DFT results

crystal & space group & case & functional & remark & result \\
\hline
orthorhombic Sc$_2$Ni$_2$Zn & Immm & -2.25% biaxial strain in (010), no Poisson relaxation & DFT-PBEsol & - & average DOS within approximately ±0.2 eV of the Fermi level 0.627 states/eV per atom; strain energy per atom 14.17 meV/atom; average in-plane normal stress (+ tensile, − compressive) -6.616 GPa \\
orthorhombic ZrNiSi$_3$ & Cmmm & under 12 GPa & HISS+SOC & - & average DOS within approximately ±0.2 eV of the Fermi level 0.154 states/eV per atom \\
orthorhombic FeMnNi$_3$ & Cmcm & under 2.5 GPa & DFT-PBEsol & doubtful: it relaxed to a cell whose proportions differ from the given one's by over 8% & average DOS within approximately ±0.2 eV of the Fermi level 1.103 states/eV per atom; spin polarization near E$_F$ 0.19 %; max. atomic spin moment m$_s$ 2.565 Bohr magnetons \\
hexagonal LuV$_2$ & P6/mmm & - & AM05 & - & average DOS within approximately ±0.2 eV of the Fermi level 1.231 states/eV per atom; average v$_F$ 2.321 10⁵ m/s \\
monoclinic MoIrNi & P2$_1$/m & -1.5% biaxial strain in (001), no Poisson relaxation & HSEsol & - & average DOS within approximately ±0.2 eV of the Fermi level 0.511 states/eV per atom; strain energy per atom 13.58 meV/atom; average in-plane normal stress (+ tensile, − compressive) -11.57 GPa \\
rhombohedral TmCsTe$_2$ & R-3m & - & DFT (LDA) & - & average DOS within approximately ±0.2 eV of the Fermi level 3.855 states/eV per atom; average v$_F$ 0.473 10⁵ m/s; spin polarization near E$_F$ -88.39 %; max. atomic spin moment m$_s$ 1.474 Bohr magnetons \\
VTa2Se4 & C2/m & - & DFT-r2SCAN & - & average DOS within approximately ±0.2 eV of the Fermi level 0.392 states/eV per atom; spin polarization near E$_F$ 38.77 %; max. atomic spin moment m$_s$ 2.245 Bohr magnetons \\
orthorhombic PtCu$_3$Al & Imm2 & - & DFT-HSE06 & - & average DOS within approximately ±0.2 eV of the Fermi level 0.255 states/eV per atom \\